DFT results

Pb₂UTeO₈(001) slab (P2₁/c, no. 14), 4.0 Å film by HSE06 → E_surf 0.58 J/m²
AlCr₅V₆ (C2/m, no. 12), manganese-for-vanadium substitution (next to 1 Al, 7 Cr and 6 V), 1 in 12 by r2SCAN+rVV10 → substitution energy E_sub 0.29 eV
Pd₃RuSi₂Ge₂ (Pm, no. 6) by r2SCAN → average distance from Ge to its 8 nearest neighbors 2.598 Å, average distance from Si to its 8 nearest neighbors 2.596 Å
Rb2CrF6 (Fm-3m), neutral F vacancy, 36-atom cell, from the pure elements by optB88-vdW (remark: doubtful: it includes the strain energy of another functional's geometry) → E_form 3.62 eV
Zn₂Cu₄SiGeSe₆Te₂ (Pm, no. 6) by PBEsol0 → computed energy gap 1.41 eV
ZrSnSe4 (Cmc21), Hf substituting for Zr, 1 in 6 by OFR2 → computed largest energy gap near the Fermi level 0.571 eV, computed occupied-unoccupied gap 0.571 eV
In₂AlGaCo₃ (C2/m, no. 12) by r2SCAN → D(E) averaged from about 0.4 eV below to about 0.4 eV above EF 0.472 states/eV per atom, degree of spin polarisation around EF 5.74 %, largest atomic spin magnetic moment 0.569 μ_B, mixing energy relative to Co₃GaAl₃ and Co₃GaIn₃ in the R-3m structure 46.92 meV/atom
VCaRbCl₆ (P312, no. 149), neutral rubidium self-interstitial, 27-atom cell, from the pure elements by r2SCAN (remark: doubtful: the run may have ended in a false, metastable or unconverged electronic or spin state) → E_form -3.35 eV